DFT results

Within HSEsol, monoclinic SrBe₄O₅ (space group C2) is found to have a calculated energy gap of 5.98 eV.
Within r2SCAN, cubic Mg₄NiRh₆As₆ (space group Im3̄m) is found to have a calculated density of 7.74 g/cm^3, a signed distance to the hull of all other phases (positive above) of 25 meV/atom, an E_coh of 4.25 eV atom⁻¹ and a DOS(EF) of 0.29 per eV per atom.
Within r2SCAN, triclinic Li₃As₄O₁₂ (space group P1̄) (remark: the magnetic order is undecided) is found to have a net spin moment of 0.05 Bohr magnetons per atom.
trigonal MgBe₆N₄ (space group P3̄m1) was studied in r2SCAN, where its net spin moment equals 0.00 Bohr magnetons per atom.
tetragonal CsCuMoS₄ (space group I4̄) was studied in HSE06, where its calculated direct gap Eg^dir equals 2.56 eV and its calculated Eg^SOC equals 2.17 eV.
Within r2SCAN0, cubic Mg₁₆ThSi₇O₃₂ (space group P4̄3m) is found to have a formation energy from the elements of -3.10 eV atom⁻¹.
monoclinic SiTeO₄ (space group P2₁/m) was studied in r2SCAN, where its net spin moment equals 0.00 Bohr magnetons per atom.
Within r2SCAN, rhombohedral Fe₃SnGe (space group R3̄m) is found to have a calculated density of 7.79 g/cm^3, a signed distance to the hull of all other phases (positive above) of 66 meV/atom, an E_coh of 4.22 eV atom⁻¹ and a DOS(EF) of 0.62 per eV per atom.
Within HSE06, tetragonal HoZnPO (space group P4/nmm) (remark: 4f levels left out) is found to have a calculated direct gap Eg^dir of 1.99 eV.
Within r2SCAN, trigonal HfZnP₂ (space group P3m1) is found to have a calculated energy gap of 0.00 eV.
Within r2SCAN, trigonal Er₆Cu₆BeSi₅ (space group P31m) is found to have a calculated density of 7.99 g/cm^3, a signed distance to the hull of all other phases (positive above) of 25 meV/atom and a DOS(EF) of 0.23 per eV per atom.
triclinic Cs₁₈Ti₄O₁₇ (space group P1̄) was studied in r2SCAN, where its formation energy from the elements equals -2.12 eV atom⁻¹.
cubic MnNi₂Zn (space group Fm3̄m) was studied in r2SCAN, where its calculated density equals 8.30 g/cm^3, its signed distance to the hull of all other phases (positive above) equals -7 meV/atom, its E_coh equals 3.78 eV atom⁻¹ and its DOS(EF) equals 0.25 per eV per atom.
Within r2SCAN, a (010)-oriented orthorhombic Pd₉Pt₂Ge₂Te₄ surface (space group Fmm2) (remark: perhaps lowered by a distortion) is found to have a surface energy per unit area of 0.21 J/m2.
Within r2SCAN, HfNbC2 (space group P63/mmc) is found to have a formation energy from the elements of -0.82 eV atom⁻¹.
hexagonal ScNb₃O₆ (space group P6₃/mcm) was studied in r2SCAN, where its cell volume per atom equals 11.9 Å^3/atom.
tetragonal AgIn₃Sb₂Te₂ (space group P4̄m2) was studied in r2SCAN+rVV10, where its modulus of elasticity in shear equals 17 GPa and its modulus of elasticity in tension equals 46 GPa.
monoclinic Ca₄EuO(BO₃)₃ (space group Cm) was studied in r2SCAN, where its cell volume per atom equals 12.6 Å^3/atom.
Ba3Lu2O5Cl2 (space group I4/mmm) was studied in r2SCAN, where its calculated density equals 6.46 g/cm^3, its signed distance to the hull of all other phases (positive above) equals -10 meV/atom and its E_coh equals 5.98 eV atom⁻¹.
ThAl4C4 (space group I4/m) was studied in Slack's formula on r2SCAN's elastic constants, where its κL (Slack, 300 K) equals 31.5 W/(m K).
Li5Zn2N3 (space group R3m) was studied in r2SCAN, where its calculated density equals 3.06 g/cm^3, its signed distance to the hull of all other phases (positive above) equals 79 meV/atom and its E_coh equals 2.89 eV atom⁻¹.
hexagonal Li₃Ba₄CuP₄ (space group P6₃/mmc) was studied in an optimally tuned hybrid (PBE-based), where its SR exact-exchange weight from optimal tuning equals 27.5 % and its spread of the Wannier function used for tuning equals 3.55 Å².
Within r2SCAN, Ca3Sc2Hf5N10 (space group C2/m) is found to have a cell volume per atom of 12.3 Å^3/atom.
Within r2SCAN, tetragonal YAsTe (space group P4/nmm) is found to have a cell volume per atom of 25.2 Å^3/atom.